{"formula": "CaRuIrP2", "sg": "P3221", "xc": "DFT (r2SCAN)", "reflectance (450 nm) [%]": 49, "reflectance (550 nm) [%]": 47, "reflectance (633 nm) [%]": 47, "reflectance (650 nm) [%]": 47}
{"formula": "orthorhombic Ca3La3Si4", "sg": "Amm2, #38", "xc": "DFT (r2SCAN)", "reflectance (450 nm) [%]": 49, "reflectance (550 nm) [%]": 48, "reflectance (633 nm) [%]": 48, "reflectance (650 nm) [%]": 47}
{"formula": "orthorhombic Y3Cu2Zn9", "sg": "Immm, #71", "xc": "DFT (r2SCAN)", "reflectance (450 nm) [%]": 54, "reflectance (550 nm) [%]": 58, "reflectance (633 nm) [%]": 67, "reflectance (650 nm) [%]": 68}
{"formula": "tetragonal Ca2Ir4GaSi3", "sg": "P-4m2, #115", "xc": "DFT (r2SCAN)", "reflectance (450 nm) [%]": 52, "reflectance (550 nm) [%]": 54, "reflectance (633 nm) [%]": 54, "reflectance (650 nm) [%]": 55}
{"formula": "tetragonal La2GaAl", "sg": "P4/mmm, #123", "xc": "DFT (r2SCAN)", "reflectance (450 nm) [%]": 64, "reflectance (550 nm) [%]": 61, "reflectance (633 nm) [%]": 58, "reflectance (650 nm) [%]": 60}
{"formula": "monoclinic La3Ru2Si4", "sg": "C2/m, #12", "xc": "DFT (r2SCAN)", "reflectance (450 nm) [%]": 44, "reflectance (550 nm) [%]": 44, "reflectance (633 nm) [%]": 46, "reflectance (650 nm) [%]": 47}
{"formula": "Ta2Ru6C", "sg": "Fm-3m", "xc": "DFT (r2SCAN)", "reflectance (450 nm) [%]": 65, "reflectance (550 nm) [%]": 57, "reflectance (633 nm) [%]": 51, "reflectance (650 nm) [%]": 51}
{"formula": "orthorhombic LaAuInGa2", "sg": "Imm2, #44", "xc": "DFT (r2SCAN)", "reflectance (450 nm) [%]": 56, "reflectance (550 nm) [%]": 59, "reflectance (633 nm) [%]": 59, "reflectance (650 nm) [%]": 60}
{"formula": "cubic LiMg2Tl", "sg": "Fm-3m, #225", "xc": "DFT (r2SCAN)", "reflectance (450 nm) [%]": 79, "reflectance (550 nm) [%]": 77, "reflectance (633 nm) [%]": 69, "reflectance (650 nm) [%]": 68}
{"formula": "monoclinic Ag2Ga3", "sg": "C2/c, #15", "xc": "DFT (r2SCAN)", "reflectance (450 nm) [%]": 74, "reflectance (550 nm) [%]": 74, "reflectance (633 nm) [%]": 76, "reflectance (650 nm) [%]": 76}
{"formula": "trigonal AgZn7Al4", "sg": "P-3m1, #164", "xc": "DFT (r2SCAN)", "reflectance (450 nm) [%]": 81, "reflectance (550 nm) [%]": 87, "reflectance (633 nm) [%]": 87, "reflectance (650 nm) [%]": 87}
{"formula": "monoclinic YMg3Ru", "sg": "P2_1/m, #11", "xc": "DFT (r2SCAN)", "reflectance (450 nm) [%]": 57, "reflectance (550 nm) [%]": 58, "reflectance (633 nm) [%]": 60, "reflectance (650 nm) [%]": 60}